Hf3B4 (space group Immm) | r2SCAN meta-GGA | ρ: 11.83 g/cm³ | ⟨dNN⟩: 2.124 angstrom | lattice parameter along the a axis: 3.179 angstrom | b-axis lattice constant: 3.495 angstrom | lattice parameter c: 14.62 angstrom | mean first-shell distance at the Hf site: 2.536 angstrom
orthorhombic W2VC2N (space group Amm2) | r2SCAN meta-GGA | ρ: 12.84 g/cm³ | ⟨dNN⟩: 2.147 angstrom | lattice parameter along the a axis: 2.784 angstrom | b-axis lattice constant: 8.571 angstrom | lattice parameter c: 4.948 angstrom | average nearest-neighbor distance at the 6-coordinate V site: 2.138 angstrom
PbC2O4 (space group C2/c) | r²SCAN+rVV10 | ρ: 5.425 g/cm³ | ⟨dNN⟩: 1.422 angstrom | lattice parameter along the a axis: 10.45 angstrom | b-axis lattice constant: 5.319 angstrom | lattice parameter c: 7.739 angstrom | conventional-cell β: 122.8 °
hexagonal ZrCaSe2 (space group P6_3/mmc) | r2SCAN meta-GGA | ρ: 5.282 g/cm³ | ⟨dNN⟩: 2.818 angstrom | lattice parameter along the a axis: 3.814 angstrom | lattice parameter c: 14.44 angstrom | average nearest-neighbor distance at the 6-coordinate Ca site: 2.908 angstrom
cubic KRbF2 (space group Fm-3m) | HSE06 hybrid DFT | ρ: 3.667 g/cm³ | ⟨dNN⟩: 2.881 angstrom | lattice parameter along the a axis: 6.653 angstrom | average nearest-neighbor distance at the 8-coordinate F site: 2.881 angstrom
monoclinic Cd4Sb3AsBr4 (space group Cm) | rVV10 | ρ: 5.397 g/cm³ | ⟨dNN⟩: 2.741 angstrom | lattice parameter along the a axis: 9.665 angstrom | b-axis lattice constant: 8.499 angstrom | lattice parameter c: 9.730 angstrom | conventional-cell β: 111.4 °
LiMgRhH6 (space group F-43m) | r2SCAN meta-GGA | ρ: 3.276 g/cm³ | ⟨dNN⟩: 1.787 angstrom | lattice parameter along the a axis: 6.575 angstrom | average nearest-neighbor distance at the 12-coordinate Li site: 2.325 angstrom
orthorhombic PtAgIrNb (space group Pmmm) | GGA-PBEsol | ρ: 15.74 g/cm³ | ⟨dNN⟩: 2.738 angstrom | lattice parameter along the a axis: 3.802 angstrom | b-axis lattice constant: 3.940 angstrom | lattice parameter c: 4.141 angstrom | average nearest-neighbor distance at the 12-coordinate Ag site: 2.802 angstrom
trigonal WNb2ZrS8 (space group P3m1) | r²SCAN+D3(BJ) | ρ: 5.009 g/cm³ | ⟨dNN⟩: 2.479 angstrom | lattice parameter along the a axis: 3.344 angstrom | lattice parameter c: 24.55 angstrom | average nearest-neighbor distance at the 6-coordinate W site: 2.446 angstrom
Zn3Cu (space group I4/mmm) | r2SCAN meta-GGA | ρ: 8.237 g/cm³ | ⟨dNN⟩: 2.643 angstrom | lattice parameter along the a axis: 3.747 angstrom | lattice parameter c: 7.456 angstrom | average nearest-neighbor distance at the 12-coordinate Zn site: 2.645 angstrom
tetragonal GaIrLaN (space group P4/nmm) | r2SCAN meta-GGA | ρ: 9.863 g/cm³ | ⟨dNN⟩: 2.162 angstrom | lattice parameter along the a axis: 3.993 angstrom | lattice parameter c: 8.762 angstrom | average nearest-neighbor distance at the 8-coordinate Ir site: 2.637 angstrom
rhombohedral BiAgCuKCl6 (space group R3) | r2SCAN meta-GGA | ρ: 3.586 g/cm³ | ⟨dNN⟩: 2.518 angstrom | lattice parameter along the a axis: 6.979 angstrom | lattice parameter c: 20.82 angstrom | average distance between Cu and its 3 nearest neighbours: 2.230 angstrom | average distance between Ag and its 3 nearest neighbours: 2.703 angstrom